DFT results

crystal & space group & case & method & E$_{vac}$ − E$_{F}$ [eV] \\
\hline
Zr$_{13}$Zn$_{2}$ & P$\bar{1}$ & ($\bar{2}$11) facet & DFT (r2SCAN) & 3.95 \\
PtBiSb & P2$_{1}$3 & (100) facet & DFT (PBEsol) & 4.40 \\
Th$_{2}$Ge & I4/mcm & (310) facet & DFT (r2SCAN) & 3.34 \\
LaCu & Cmcm & (150) facet & DFT (r2SCAN) & 2.70 \\
Sc$_{5}$O$_{7}$ & C2/m & (20$\bar{1}$) facet & r2SCAN+rVV10 & 3.07 \\
ScZr$_{4}$N$_{5}$ & Immm & (010) facet & DFT (r2SCAN) & 2.06 \\
TbAg4Cd & F-43m & (110) surface & DFT (r2SCAN) & 4.04 \\
PbLu2O2 & I4/mmm & (101) surface & DFT (r2SCAN) & 2.61 \\
TiIr3Al2 & P-3m1 & (0001) surface & DFT (r2SCAN) & 4.78 \\
CaAg$_{2}$Ga & Pnma & (301) facet & DFT (r2SCAN) & 3.67 \\
ScNbP & Pnma & (210) facet & DFT-LDA & 4.03 \\
Er$_{3}$CuAl$_{3}$Si$_{2}$ & P$\bar{6}$2m & (10$\bar{1}$0) facet & DFT-LDA & 3.27 \\